First-principles data

* epsilon-In2S3: sX-LDA calculated smallest direct gap 1.252 eV; vs lab value: In2S3 (β, I41/amd): smallest direct gap = 2.03 eV (300 K, optical)
* orthorhombic Li5NBr2 in #71, (010)-oriented surface, thickness t = 12.0 Å: HISS calculated smallest direct gap 2.615 eV
* Cd2HgZn2S5 in Cm, (010) surface, 4.0 Å film: HSE calculated smallest direct gap 3.041 eV
* RaTe, (110) surface slab, thickness t ≈ 13 Å: HSE03 calculated smallest direct gap 1.848 eV
* orthorhombic SrO2 in #63, (100)-oriented surface, thickness t = 7.7 Å: GW (G₀W₀@r2SCAN) (remark: doubtful) calculated smallest direct gap 5.490 eV
* monoclinic Sr2Bi2O2S3 in #12, (010)-oriented surface, thickness t = 5.9 Å: HSE calculated smallest direct gap 0.504 eV
* rhombohedral CaAgF3 in #161, (11-20)-oriented surface, thickness t = 11.9 Å: HSE calculated smallest direct gap 4.192 eV
* orthorhombic Ca3VN3 in #63, (001)-oriented surface, thickness t = 10.0 Å: HSE calculated smallest direct gap 1.288 eV
* Rb2CdF2Cl2, (100) film, about 9 Å thick (on the ordered crystal's own axes): HSE calculated smallest direct gap 5.423 eV
* monoclinic RhTeBr in #12, 2D sheet, layer count 1: r2SCAN+D3(BJ) calculated smallest direct gap 1.322 eV
* monoclinic AuAsO3 in #12, (100)-oriented surface, thickness t = 9.7 Å: r²SCAN (remark: doubtful: the gap is so narrow that the bands may be crossed or inverted) calculated smallest direct gap 0.068 eV
* monoclinic Ca2MoO5 in #5, (100)-oriented surface, thickness t = 4.3 Å: DFT-LDA calculated smallest direct gap 2.686 eV
* orthorhombic TlCdSb in #62, (010)-oriented surface, thickness t = 9.9 Å: HSE calculated smallest direct gap 0.974 eV
* rhombohedral Li2HfCl6 in #148, 2D sheet, 3-layer: HISS calculated smallest direct gap 6.436 eV
* trigonal CaMg5P4 in #164: HSE calculated smallest direct gap 2.788 eV
* rhombohedral Cd4ZnS5 in #160, (11-20)-oriented surface, thickness t = 4.0 Å: r²SCAN calculated smallest direct gap 2.587 eV